First-principles data

- SrZn(AsO4)(OH) [P212121, No. 19]: r²SCAN electrons per atom (filled shells, As 4p) 1.2, band centre from the valence band top (filled shells, As 4p) -4.78 eV, electrons per atom (filled shells, O 2p) 5.1, band centre from the valence band top (filled shells, O 2p) -2.70 eV
- Ti2NiRh2CuAl2 [P-4m2]: r²SCAN electrons per atom (filled shells, Cu 3d) 9.7, band centre from the Fermi level (filled shells, Cu 3d) -3.66 eV, electrons per atom (filled shells, Al 3p) 2.6, band centre from the Fermi level (filled shells, Al 3p) -3.56 eV
- LaRh3Bi [Imma, No. 74]: r²SCAN electrons per atom (filled shells, La 5d) 2.1, band centre from the Fermi level (filled shells, La 5d) -2.82 eV, electrons per atom (filled shells, La 4f) 0.3, band centre from the Fermi level (filled shells, La 4f) -1.88 eV, electrons per atom (filled shells, Rh 4d) 8.4, band centre from the Fermi level (filled shells, Rh 4d) -2.36 eV
- AuIBr3 [P1, No. 1]: r2SCAN+rVV10 electrons per atom (filled shells, Au 5d) 9.3, band centre from the Fermi level (filled shells, Au 5d) -4.30 eV, electrons per atom (filled shells, I 5p) 4.8, band centre from the Fermi level (filled shells, I 5p) -2.48 eV, electrons per atom (filled shells, Br 4p) 5.3, band centre from the Fermi level (filled shells, Br 4p) -2.41 eV
- AgSb3 [R-3m, No. 166]: r2SCAN+rVV10 electrons per atom (filled shells, Ag 4d) 9.8, band centre from the Fermi level (filled shells, Ag 4d) -5.12 eV, electrons per atom (filled shells, Sb 5s) 1.8, band centre from the Fermi level (filled shells, Sb 5s) -9.19 eV, electrons per atom (filled shells, Sb 5p) 3.3, band centre from the Fermi level (filled shells, Sb 5p) -3.12 eV
- Cs2AuI6Br [I4/mmm, No. 139]: r2SCAN+rVV10 electrons per atom (filled shells, Cs 5p) 6.0, band centre from the valence band top (filled shells, Cs 5p) -7.56 eV, electrons per atom (filled shells, Au 5d) 9.5, band centre from the valence band top (filled shells, Au 5d) -4.13 eV, electrons per atom (filled shells, I 5p) 5.3, band centre from the valence band top (filled shells, I 5p) -1.34 eV
- CaSn2Bi [P4/mmm, No. 123]: r2SCAN+rVV10 electrons per atom (filled shells, Sn 5s) 1.7, band centre from the Fermi level (filled shells, Sn 5s) -6.86 eV, electrons per atom (filled shells, Sn 5p) 2.7, band centre from the Fermi level (filled shells, Sn 5p) -2.86 eV, electrons per atom (filled shells, Bi 6s) 1.9, band centre from the Fermi level (filled shells, Bi 6s) -11.07 eV
- SrBi3Ru4O14 [C2, No. 5]: r²SCAN electrons per atom (filled shells, Bi 6s) 1.8, band centre from the Fermi level (filled shells, Bi 6s) -9.38 eV, electrons per atom (filled shells, Bi 6p) 1.3, band centre from the Fermi level (filled shells, Bi 6p) -5.00 eV, electrons per atom (filled shells, Ru 4d) 5.9, band centre from the Fermi level (filled shells, Ru 4d) -3.72 eV